First-principles data

compound, symmetry, theory, shear modulus μ [GPa], elastic modulus [GPa], observed
strontium metaborate, "Pbcn, orthorhombic", PBEsol, 37, 96, -
Sc2Ru2In, "P4/mbm, tetragonal", r2SCAN, 38, 103, -
La2BC, "C2/m, monoclinic", r2SCAN, 18, 48, -
Li2Cu4Cd4ZnIn4GeSe16, "Pmm2, orthorhombic", r²SCAN+rVV10, 19, 51, -
KPd4Se2Cl4, "P-42m, tetragonal", r2SCAN, 9, 24, -
Sr15SiO16, "R3m, rhombohedral", r2SCAN, 43, 110, -
Rb2BiNbO6, "P4mm, tetragonal", r2SCAN, 90, 216, -
Hg(UO2)2(SeO4)3, "P-1, triclinic", r²SCAN+rVV10, 18, 45, -
CdSiAsP, "I212121, orthorhombic", r²SCAN+rVV10, 38, 98, -
RuSbTe, "Pnma, orthorhombic", r2SCAN, 43, 112, -
scheelite-type yttrium vanadate, "I41/a, tetragonal", r2SCAN, 64, 170, YVO4 (I41/amd): Young's modulus 133 GPa
KBaMgMn2As3, "P4/nmm, tetragonal", r²SCAN+rVV10, 25, 62, -